Fe2Co2PtNi (P-3m1, no. 164), (10-10) slab, 14.0 Å thick film by HSEsol -> theoretical band gap 0.00 eV
ordered HfSSe0.6Te0.4 (Cm, no. 8), nanosheet, layer count 2 by optPBE-vdW -> theoretical band gap 0.16 eV
SrTaF7 (P21/m, no. 11), (010) slab, 10.8 Å thick film by HSE06 -> theoretical band gap 7.47 eV
RbLi2AcBiSb (C2/m, no. 12) by optB86b-vdW -> theoretical band gap 0.73 eV
ordered BaSrSi0.75Ge0.25 (P-43m, no. 215) by r2SCAN -> theoretical band gap 0.32 eV
Cs2SnHg2Te4 (C2/m), (010) surface, 7.0 Å film by r2SCAN -> theoretical band gap 1.23 eV
Au5Ag4In2 (Pbam, no. 55), (010) slab, 9.3 Å thick film by PBEsol -> theoretical band gap 0.00 eV
GaAlNP (Pmc21), (110) surface, 15.2 Å film by HSE06 -> theoretical band gap 1.80 eV
HfCo2BGe (I4mm) by HISS -> theoretical band gap 0.00 eV
CaRuCoAs2 (I-4m2, no. 119), (100) slab, 7.9 Å thick film by HSE12s -> theoretical band gap 0.00 eV
MgHg2ZnS4 (R3m), (11-20) surface, 6.0 Å film by AM05 -> theoretical band gap 2.04 eV
V2MoMn (F-43m, no. 216), (110) slab, 6.2 Å thick film by HSE06 -> theoretical band gap 0.00 eV
Ti3Pt4Si4 (Immm, no. 71) by HISS -> theoretical band gap 0.00 eV
MgLaSc2Pd4 (R-3m, no. 166), (11-20) slab, 6.8 Å thick film by HSE06 -> theoretical band gap 0.00 eV
stannite-type Cu2HgGeTe4 by HSE06 -> theoretical band gap 0.35 eV
WFePt2 (P4/mmm, no. 123), (110) slab, 7.7 Å thick film by PBEsol -> theoretical band gap 0.00 eV